First-principles data

| formula | system | theory | remark | result |
|---|---|---|---|---|
| the reaction Ru(acac)2(CO)2(g) + 3 [AlH(CH3)2]2(g) → RuAl6(s) + 2 CH3CCC(CH3)O(g) + 2 CO(g) + H2(g) + 10 CH3(g) + 2 CH4(g) + 2 H2O(g) | acac: acetylacetonate | r2SCAN+rVV10//rev-vdW-DF2 | this method missed its lab check, putting depositions too far uphill | reaction energy (electronic) 21.12 eV; thermodynamic driving force as ΔG of reaction at 200 °C, each gas at 1 bar 9.69 eV; thermodynamic driving force as ΔG of reaction at 300 °C, each gas at 1 bar 7.54 eV; thermodynamic driving force as ΔG of reaction at 400 °C, each gas at 1 bar 5.41 eV |
| the reaction Mo(C6H6)2(g) + NH3(g) → MoN(s) + 6 C2H2(g) + 3/2 H2(g) | - | rev-vdW-DF2 | this method missed its lab check, putting depositions too far uphill | reaction energy (electronic) 12.53 eV; thermodynamic driving force as ΔG of reaction at 200 °C, each gas at 1 bar 7.30 eV; thermodynamic driving force as ΔG of reaction at 300 °C, each gas at 1 bar 6.38 eV; thermodynamic driving force as ΔG of reaction at 400 °C, each gas at 1 bar 5.46 eV |
| reaction W(s) + Si2H6(g) → WSi2(s) + 3 H2(g) | - | optB88-vdW//rev-vdW-DF2 | not checked against measurements | reaction energy (electronic) -1.06 eV; thermodynamic driving force as ΔG of reaction at 200 °C, each gas at 1 bar -2.01 eV; thermodynamic driving force as ΔG of reaction at 300 °C, each gas at 1 bar -2.19 eV; thermodynamic driving force as ΔG of reaction at 400 °C, each gas at 1 bar -2.37 eV |
| reaction 2 Ni(iPr-dad)2(g) + SiHCl3(g) + 13 H2(g) → Ni2Si(s) + 16 C2H4(g) + 3 HCl(g) + 8 NH3(g) | iPr-dad: 1,4-diisopropyl-1,4-diazabutadiene | RPBE//rev-vdW-DF2 | this method missed its lab check, putting depositions too far uphill | reaction energy (electronic) 0.40 eV; thermodynamic driving force as ΔG of reaction at 200 °C, each gas at 1 bar -9.33 eV; thermodynamic driving force as ΔG of reaction at 300 °C, each gas at 1 bar -11.52 eV; thermodynamic driving force as ΔG of reaction at 400 °C, each gas at 1 bar -13.64 eV |
| reaction Cu(hfac)(vtms)(g) + 1/2 AlH3(N(CH3)3)(g) → Cu(s) + 1/2 AlH2(hfac)(g) + 1/2 Hhfac(g) + vtms(g) + 1/2 N(CH3)3(g) | Hhfac: hexafluoroacetylacetone (enol), hfac: hexafluoroacetylacetonate, vtms: vinyltrimethylsilane, SiC5H12 | r2SCAN+rVV10//rev-vdW-DF2 | this method missed its lab check, putting depositions too far uphill | reaction energy (electronic) -0.47 eV; thermodynamic driving force as ΔG of reaction at 200 °C, each gas at 1 bar -1.33 eV; thermodynamic driving force as ΔG of reaction at 300 °C, each gas at 1 bar -1.50 eV; thermodynamic driving force as ΔG of reaction at 400 °C, each gas at 1 bar -1.67 eV |
| the reaction Mo(N(CH3)2)4(g) → Mo(s) + 8/3 CH3NCH2(g) + 2/3 N2(g) + 8/3 CH4(g) | - | r2SCAN+rVV10//rev-vdW-DF2 | this method missed its lab check, putting depositions too far uphill | reaction energy (electronic) 0.40 eV; thermodynamic driving force as ΔG of reaction at 200 °C, each gas at 1 bar -3.54 eV; thermodynamic driving force as ΔG of reaction at 300 °C, each gas at 1 bar -4.28 eV; thermodynamic driving force as ΔG of reaction at 400 °C, each gas at 1 bar -5.01 eV |
| reaction 3 Al(C2H5)3(g) + 2 Ni(CO)4(g) → Ni2Al3(s) + 9 C2H4(g) + 8 CO(g) + 9/2 H2(g) | - | r2SCAN+rVV10//rev-vdW-DF2 | this method missed its lab check, putting depositions too far uphill | reaction energy (electronic) 11.68 eV; thermodynamic driving force as ΔG of reaction at 200 °C, each gas at 1 bar -0.17 eV; thermodynamic driving force as ΔG of reaction at 300 °C, each gas at 1 bar -2.30 eV; thermodynamic driving force as ΔG of reaction at 400 °C, each gas at 1 bar -4.40 eV |
| reaction Ir(cod)Cp(g) + 23/5 N2H4(g) → Ir(s) + 46/5 HCN(g) + 11/2 H2(g) + 19/5 CH4(g) | cod: 1,5-cyclooctadiene | rev-vdW-DF2 | this method missed its lab check, putting depositions too far uphill | reaction energy (electronic) 6.48 eV; thermodynamic driving force as ΔG of reaction at 200 °C, each gas at 1 bar -5.00 eV; thermodynamic driving force as ΔG of reaction at 300 °C, each gas at 1 bar -6.94 eV; thermodynamic driving force as ΔG of reaction at 400 °C, each gas at 1 bar -8.89 eV |
| the reaction Hf(CH3O)(MeCp)2(CH3)(g) + 1/2 Si2H6(g) → HfSi(s) + 2 cyclo[C(CH2)CHCHCHCH](g) + HCHO(g) + 5/2 H2(g) + CH4(g) | - | r2SCAN+rVV10//rev-vdW-DF2 | this method missed its lab check, putting depositions too far uphill | reaction energy (electronic) 5.49 eV; thermodynamic driving force as ΔG of reaction at 200 °C, each gas at 1 bar 1.81 eV; thermodynamic driving force as ΔG of reaction at 300 °C, each gas at 1 bar 1.16 eV; thermodynamic driving force as ΔG of reaction at 400 °C, each gas at 1 bar 0.50 eV |
| reaction Ta(CH3)3Cl2(g) + 35/4 SiH2Cl2(g) → TaSi2(s) + 15/4 SiCl4(g) + 3 SiH3CH3(g) + 2 H2(g) + 9/2 HCl(g) | - | RPBE//rev-vdW-DF2 | this method missed its lab check, putting depositions too far uphill | reaction energy (electronic) 0.71 eV; thermodynamic driving force as ΔG of reaction at 200 °C, each gas at 1 bar -0.63 eV; thermodynamic driving force as ΔG of reaction at 300 °C, each gas at 1 bar -0.89 eV; thermodynamic driving force as ΔG of reaction at 400 °C, each gas at 1 bar -1.14 eV |
| reaction ZrCl4(g) + Si2Cl6(g) + 5 H2(g) → ZrSi2(s) + 10 HCl(g) | - | optB88-vdW//rev-vdW-DF2 | this method missed its lab check, putting depositions too far uphill | reaction energy (electronic) 8.57 eV; thermodynamic driving force as ΔG of reaction at 200 °C, each gas at 1 bar 6.48 eV; thermodynamic driving force as ΔG of reaction at 300 °C, each gas at 1 bar 6.05 eV; thermodynamic driving force as ΔG of reaction at 400 °C, each gas at 1 bar 5.62 eV |
| reaction Co(tmeda)Cl2(g) + 5/3 Al(CH3)3(g) → CoAl(s) + 2/3 AlCl3(g) + 9/2 C2H4(g) + 2 HCN(g) + 11/2 H2(g) | tmeda: tetramethylethylenediamine | optB88-vdW//rev-vdW-DF2 | this method missed its lab check, putting depositions too far uphill | reaction energy (electronic) 5.34 eV; thermodynamic driving force as ΔG of reaction at 200 °C, each gas at 1 bar -2.35 eV; thermodynamic driving force as ΔG of reaction at 300 °C, each gas at 1 bar -3.65 eV; thermodynamic driving force as ΔG of reaction at 400 °C, each gas at 1 bar -4.95 eV |
| reaction 3 Pt(s) + Zn(C2H5)2(g) → Pt3Zn(s) + 3/2 C(s) + 5/2 CH4(g) | - | optB88-vdW//rev-vdW-DF2 | this method missed its lab check, putting depositions too far uphill | reaction energy (electronic) -3.54 eV; thermodynamic driving force as ΔG of reaction at 200 °C, each gas at 1 bar -4.30 eV; thermodynamic driving force as ΔG of reaction at 300 °C, each gas at 1 bar -4.44 eV; thermodynamic driving force as ΔG of reaction at 400 °C, each gas at 1 bar -4.58 eV |
| the reaction 2 Ru(Me-amd)2(CO)2(g) + Si3H8(g) → Ru2Si3(s) + 4 CH3NCCH2(g) + 4 HCN(g) + 4 CO(g) + 10 H2(g) | Me-amd: N,N'-dimethylacetamidinate | RPBE//rev-vdW-DF2 | this method missed its lab check, putting depositions too far uphill | reaction energy (electronic) 11.49 eV; thermodynamic driving force as ΔG of reaction at 200 °C, each gas at 1 bar -3.28 eV; thermodynamic driving force as ΔG of reaction at 300 °C, each gas at 1 bar -5.86 eV; thermodynamic driving force as ΔG of reaction at 400 °C, each gas at 1 bar -8.46 eV |
| the reaction NiCp(NO)(g) + 5 HCOOH(g) → Ni(s) + 10 CO(g) + 15/2 H2(g) + NO(g) | - | rev-vdW-DF2 | this method missed its lab check, putting depositions too far uphill | reaction energy (electronic) 12.70 eV; thermodynamic driving force as ΔG of reaction at 200 °C, each gas at 1 bar 2.33 eV; thermodynamic driving force as ΔG of reaction at 300 °C, each gas at 1 bar 0.59 eV; thermodynamic driving force as ΔG of reaction at 400 °C, each gas at 1 bar -1.16 eV |
| reaction TiI4(g) + 7/3 SiH3CH3(g) → TiSi(s) + 4/3 SiI3CH3(g) + 3 H2(g) + CH4(g) | - | RPBE//rev-vdW-DF2 | this method missed its lab check, putting depositions too far uphill | reaction energy (electronic) 0.01 eV; thermodynamic driving force as ΔG of reaction at 200 °C, each gas at 1 bar -0.84 eV; thermodynamic driving force as ΔG of reaction at 300 °C, each gas at 1 bar -1.00 eV; thermodynamic driving force as ΔG of reaction at 400 °C, each gas at 1 bar -1.18 eV |
| net reaction Rh(CH2CHCH2)3 (gas) + 3/2 CH3OH (gas) ⟶ Rh (solid) + 3 CH3CHCH2 (gas) + 3/2 HCHO (gas) | - | r2SCAN+rVV10//rev-vdW-DF2 | this method missed its lab check, putting depositions too far uphill | reaction energy (electronic) 0.01 eV; thermodynamic driving force as ΔG of reaction at 200 °C, each gas at 1 bar -1.92 eV; thermodynamic driving force as ΔG of reaction at 300 °C, each gas at 1 bar -2.28 eV; thermodynamic driving force as ΔG of reaction at 400 °C, each gas at 1 bar -2.64 eV |
| reaction Ru(hfac)2(CO)2(g) + 18 H2O(g) → Ru(s) + 12 CO2(g) + 13 H2(g) + 12 HF(g) | hfac: hexafluoroacetylacetonate | rev-vdW-DF2 | this method missed its lab check, putting depositions too far uphill | reaction energy (electronic) 0.71 eV; thermodynamic driving force as ΔG of reaction at 200 °C, each gas at 1 bar -13.16 eV; thermodynamic driving force as ΔG of reaction at 300 °C, each gas at 1 bar -15.45 eV; thermodynamic driving force as ΔG of reaction at 400 °C, each gas at 1 bar -17.79 eV |
| reaction Ti(C6H6)2(g) + 2 SiH2I2(g) → TiSi2(s) + C6H6(g) + 3 C2H2(g) + 2 H2(g) + 4 I(g) | - | rev-vdW-DF2 | this method missed its lab check, putting depositions too far uphill | reaction energy (electronic) 12.36 eV; thermodynamic driving force as ΔG of reaction at 200 °C, each gas at 1 bar 7.86 eV; thermodynamic driving force as ΔG of reaction at 300 °C, each gas at 1 bar 6.98 eV; thermodynamic driving force as ΔG of reaction at 400 °C, each gas at 1 bar 6.10 eV |
| the reaction Ti(CH3)2Cp2(g) + 11 AlH3(N(CH3)3)(g) → Al3Ti(s) + AlCp(g) + 7 AlH2(CH3)(g) + 11 N(CH3)3(g) + 9/2 H2(g) | - | RPBE//rev-vdW-DF2 | this method missed its lab check, putting depositions too far uphill | reaction energy (electronic) 0.91 eV; thermodynamic driving force as ΔG of reaction at 200 °C, each gas at 1 bar -8.04 eV; thermodynamic driving force as ΔG of reaction at 300 °C, each gas at 1 bar -9.84 eV; thermodynamic driving force as ΔG of reaction at 400 °C, each gas at 1 bar -11.62 eV |
| the reaction W(C6H6)2(g) + 3 NH3(g) → W(s) + 9/2 C2H4(g) + 3 HCN(g) | - | optB88-vdW//rev-vdW-DF2 | this method missed its lab check, putting depositions too far uphill | reaction energy (electronic) 4.55 eV; thermodynamic driving force as ΔG of reaction at 200 °C, each gas at 1 bar 0.96 eV; thermodynamic driving force as ΔG of reaction at 300 °C, each gas at 1 bar 0.30 eV; thermodynamic driving force as ΔG of reaction at 400 °C, each gas at 1 bar -0.36 eV |
| the reaction Ru(acac)2(CO)2(g) + Al(CH3CH(CH2)CH3)3(g) → RuAl(s) + 9/2 CH3C(CH2)CH3(g) + 6 CO(g) + 5/2 H2(g) | acac: acetylacetonate | r2SCAN+rVV10//rev-vdW-DF2 | this method missed its lab check, putting depositions too far uphill | reaction energy (electronic) 8.71 eV; thermodynamic driving force as ΔG of reaction at 200 °C, each gas at 1 bar -0.39 eV; thermodynamic driving force as ΔG of reaction at 300 °C, each gas at 1 bar -2.04 eV; thermodynamic driving force as ΔG of reaction at 400 °C, each gas at 1 bar -3.69 eV |
| the reaction ScBr3(g) + 5/6 Si3H8(g) → ScSi(s) + 3/2 SiBr2(g) + 10/3 H2(g) | - | rev-vdW-DF2 | this method missed its lab check, putting depositions too far uphill | reaction energy (electronic) 1.97 eV; thermodynamic driving force as ΔG of reaction at 200 °C, each gas at 1 bar 0.33 eV; thermodynamic driving force as ΔG of reaction at 300 °C, each gas at 1 bar 0.03 eV; thermodynamic driving force as ΔG of reaction at 400 °C, each gas at 1 bar -0.28 eV |
| balanced reaction MoI4(g) + 10/3 SiH3CH3(g) → MoSi2(s) + 4/3 SiI3CH3(g) + 4 H2(g) + 2 CH4(g) | - | r2SCAN+rVV10//rev-vdW-DF2 | this method missed its lab check, putting depositions too far uphill | reaction energy (electronic) -4.06 eV; thermodynamic driving force as ΔG of reaction at 200 °C, each gas at 1 bar -5.23 eV; thermodynamic driving force as ΔG of reaction at 300 °C, each gas at 1 bar -5.46 eV; thermodynamic driving force as ΔG of reaction at 400 °C, each gas at 1 bar -5.70 eV |
| reaction Co(acac)2(g) → Co(s) + 3 C2H4(g) + 4 CO(g) + H2(g) | acac: acetylacetonate | rev-vdW-DF2 | this method missed its lab check, putting depositions too far uphill | reaction energy (electronic) 6.69 eV; thermodynamic driving force as ΔG of reaction at 200 °C, each gas at 1 bar 0.77 eV; thermodynamic driving force as ΔG of reaction at 300 °C, each gas at 1 bar -0.32 eV; thermodynamic driving force as ΔG of reaction at 400 °C, each gas at 1 bar -1.39 eV |
| reaction Cu(hfac)(cod)(g) + 3/2 Al(CH3)2Cl(g) + 7/3 H2(g) → CuAl(s) + 1/2 AlCl3(g) + cod(g) + 7/3 C2H2(g) + 2 CO(g) + 4/3 CH3(g) + 6 HF(g) | cod: 1,5-cyclooctadiene, hfac: hexafluoroacetylacetonate | RPBE//rev-vdW-DF2 | this method missed its lab check, putting depositions too far uphill | reaction energy (electronic) 5.34 eV; thermodynamic driving force as ΔG of reaction at 200 °C, each gas at 1 bar -1.07 eV; thermodynamic driving force as ΔG of reaction at 300 °C, each gas at 1 bar -2.34 eV; thermodynamic driving force as ΔG of reaction at 400 °C, each gas at 1 bar -3.60 eV |
| conversion of one PtF6(g) with 3 SiH(CH3)3(g) to Pt(s), releasing 3 SiF(CH3)3(g) and 3 HF(g) | - | optB88-vdW//rev-vdW-DF2 | this method missed its lab check, putting depositions too far uphill | reaction energy (electronic) -12.60 eV; thermodynamic driving force as ΔG of reaction at 200 °C, each gas at 1 bar -13.72 eV; thermodynamic driving force as ΔG of reaction at 300 °C, each gas at 1 bar -13.98 eV; thermodynamic driving force as ΔG of reaction at 400 °C, each gas at 1 bar -14.25 eV |
| reaction 5 Ti(CH3)2Cp2(g) + 13 Si2H6(g) → Ti5Si3(s) + 10 cyclo[CH(SiH3)CHCHCHCH](g) + 5 C2H4(g) + 3 H2(g) + 13 SiH4(g) | - | optB88-vdW//rev-vdW-DF2 | this method missed its lab check, putting depositions too far uphill | reaction energy (electronic) 6.84 eV; thermodynamic driving force as ΔG of reaction at 200 °C, each gas at 1 bar -2.46 eV; thermodynamic driving force as ΔG of reaction at 300 °C, each gas at 1 bar -4.13 eV; thermodynamic driving force as ΔG of reaction at 400 °C, each gas at 1 bar -5.76 eV |
| reaction Co(acac)3(g) + 3/2 SiH3Cl(g) → CoSi(s) + 21/8 CH3CHCHC(CH3)O(g) + 1/2 SiHCl3(g) + 3/2 CO2(g) + 3/8 CO(g) + 2 H2(g) | acac: acetylacetonate | rev-vdW-DF2 | this method missed its lab check, putting depositions too far uphill | reaction energy (electronic) 0.75 eV; thermodynamic driving force as ΔG of reaction at 200 °C, each gas at 1 bar -2.91 eV; thermodynamic driving force as ΔG of reaction at 300 °C, each gas at 1 bar -3.61 eV; thermodynamic driving force as ΔG of reaction at 400 °C, each gas at 1 bar -4.31 eV |
| the reaction Ti(N(CH3)2)2Cl2(g) + 2 (CH3)2NNH2(g) → TiN(s) + 4 CH3NCH2(g) + 2 H2(g) + 1/6 N2(g) + 2 HCl(g) + 2/3 NH3(g) | - | RPBE//rev-vdW-DF2 | this method missed its lab check, putting depositions too far uphill | reaction energy (electronic) 2.45 eV; thermodynamic driving force as ΔG of reaction at 200 °C, each gas at 1 bar -2.35 eV; thermodynamic driving force as ΔG of reaction at 300 °C, each gas at 1 bar -3.15 eV; thermodynamic driving force as ΔG of reaction at 400 °C, each gas at 1 bar -3.95 eV |
| reaction Ni(CH2CHCH2)Cp(g) + 4 SiH2I2(g) → NiSi2(s) + CpH(g) + 2 SiI4(g) + 3/2 C2H2(g) + 9/2 H2(g) | - | optB88-vdW//rev-vdW-DF2 | this method missed its lab check, putting depositions too far uphill | reaction energy (electronic) 1.69 eV; thermodynamic driving force as ΔG of reaction at 200 °C, each gas at 1 bar -0.69 eV; thermodynamic driving force as ΔG of reaction at 300 °C, each gas at 1 bar -1.12 eV; thermodynamic driving force as ΔG of reaction at 400 °C, each gas at 1 bar -1.55 eV |
| reaction 3 Mo(C6H6)2(g) + 6 SiH2Cl2(g) → Mo3Si(s) + 6 C6H6(g) + SiCl4(g) + 4 SiCl2(g) + 6 H2(g) | - | rev-vdW-DF2 | this method missed its lab check, putting depositions too far uphill | reaction energy (electronic) -0.27 eV |